Simulation summary

hexagonal InP (P63mc, No. 186), B4 structure, fully relaxed (pure) shear in the (0001)[2-1-10] system | r²SCAN | d(In–P) of the most stretched bond at shear strain γ = 0%: 2.564 Å | d(In–P) of the most stretched bond at shear strain γ = 1.4%: 2.564 Å | d(In–P) of the most stretched bond at shear strain γ = 3.5%: 2.564 Å | d(In–P) of the most stretched bond at shear strain γ = 7%: 2.568 Å | d(In–P) of the most stretched bond at shear strain γ = 10.5%: 2.573 Å | d(In–P) of the most stretched bond at shear strain γ = 14%: 2.580 Å
cubic AlCo (Pm-3m, No. 221), cleavage along the (211) plane, interlayer spacing 1.15 Å at the cut, mixed Co/Al termination on both faces | r²SCAN (remark: alternating moments, which are left out, would lower it) | traction at a rigid opening displacement of 0.15 Å: 20.8 GPa | traction at a rigid opening displacement of 0.3 Å: 32.5 GPa | traction at a rigid opening displacement of 0.45 Å: 38.0 GPa | traction at a rigid opening displacement of 0.6 Å: 39.4 GPa | traction at a rigid opening displacement of 0.8 Å: 37.6 GPa | traction at a rigid opening displacement of 1.05 Å: 31.8 GPa
cubic Nb (Im-3m, No. 229), Si_Nb at the 71° mixed 1/2⟨111⟩ dislocation, 1/2⟨111⟩(110) slip system, dislocation line along ⟨111⟩, one defect every 8.5 Å along the dislocation | GGA-PBEsol | dNN(Si) at the dislocation core: 2.55 Å | Löwdin atomic charge of Si at the dislocation core: -0.31 e | distance of the lowest-energy site from the dislocation core centre: 1.5 Å | excess Voronoi volume of the lowest-energy site, evaluated in the undecorated dislocation core: -4.1 %
a-InGaO (In:Ga = 3:1), O atom (bonded to 3 In and 1 Ga; to 3 In without the defect; 3.35 Å from the defect) at interstitial H (charge -1; as a hydroxyl; nearest metals In at 2.6 Å, In at 2.6 Å, In at 2.9 Å, In at 3.2 Å and In at 3.5 Å) | r²SCAN (remark: such values missed their lab check; a learned potential made the glass; metals trap two of the electrons, and in HSE06 such forms are almost never as stable as charge +1) | ¹⁷O quadrupole coupling constant (C_Q): 3.89 MHz | ηQ: 0.79
a-InGaO (In:Ga = 1:5), Ga atom (bonded to 5 O; 3.02 Å from the defect) at interstitial H (charge +1; as a hydroxyl; nearest metals Ga at 2.2 Å, Ga at 2.5 Å, In at 2.6 Å, Ga at 2.8 Å and Ga at 3.0 Å) | LAK on r2SCAN geometries (remark: such values missed their lab check; a learned potential made the glass) | ⁷¹Ga NMR quadrupolar coupling parameter C_Q: -13.8 MHz
a 4-atom Nb cluster on Ti(0001), unreacted with the surface | r2SCAN+rVV10 (remark: this method missed its lab check; the slab's magnetism may be an artefact) | energy of the heaped or upright form relative to the flat-lying form: 1.50 eV
bare AlN(10-10), O atom (in C12H10Co2O6; bonded to C; 2.8 Å above the adsorbate-free surface's top heavy atom) of reacted dicobalt hexacarbonyl tert-butylacetylene (rearranged), coverage 0.59 per nm² | r2SCAN ΔSCF on r2SCAN+rVV10 geometries (remark: not checked against measurements; other products may be lower; less sure, as electrons probably drifted into a level that the hole pulls down) | core-level O 1s binding-energy shift (relative to O bonded to C in gaseous CCTBA): -1.27 eV | final-state (screening) part of the O 1s shift (relative to O bonded to C in gaseous CCTBA): -1.25 eV
slab model of the tetragonal ZrO2 (101) surface (P42/nmc, free-standing, 6 cation layers), indexed on a 3.6 × 3.6 × 5.2 Å cell, with 2 H2O taken up on each face, doped with 2 Al for Zr and 1 O vacancy per 45 Å² cell, dopants in the second cation layer | LDA on r2SCAN+rVV10 geometries (remark: not checked against measurements; includes a lasting rearrangement of the host) | solution energy relative to corundum and monoclinic ZrO2: 0.707 eV per Al
complex of one oxygen vacancy and 2 fluorine atoms near the a-La2O3/a-SiO2 interface, distance from interface 1 into the amorphous La2O3: 1.8 Å | HSE (remark: one site in one model; includes a wider rearrangement of the stack; not checked against measurements) | EB (positive = exothermic binding) from 2 atomic F, same charge 0 on both sides of the reaction: 14.01 eV | energy required to remove 2 F as free atoms, with EF at the CBM of amorphous La2O3: 14.01 eV
an N vacancy with added F near the interface of Al2O3 on GaN(0001), 0.9 Å into the GaN from interface 2, the N face, (000-1), of GaN against Al2O3 | HSE (remark: one site in one model) | total spin moment in charge state 0: 0.00 μB | d(F–Al), shortest bond of the F atom, q = 0: 1.799 Å | q_IAO(F), charge state 0: -0.48 e
bilayer of GaSe-type Ga2SSe (Se-Ga-Ga-S from the bottom) on HfS2 midway between AbC AccA and AbC BaaB stacking, site order bottom to top, uppercase = anion, coherently strained layers | rev-vdW-DF2 (remark: not checked against measurements) | potential step (top vacuum minus bottom vacuum): -208.6 mV
heavily sulfur-doped BAs (F-43m, 2.3×10²¹ dopant atoms/cm³ on 6.25% of the arsenic sites), periodically repeated neutral dopants, lattice constants fixed at the undoped r2SCAN values, no SOC | TASK on r2SCAN geometries (remark: not checked against measurements) | Fermi energy measured from the bottom of the conduction band for rigid filling of the undoped host bands with as many electrons: 0.464 eV | DOS(EF) of the pristine host under equivalent rigid-band electron doping: 8.9e+21 per eV per cm³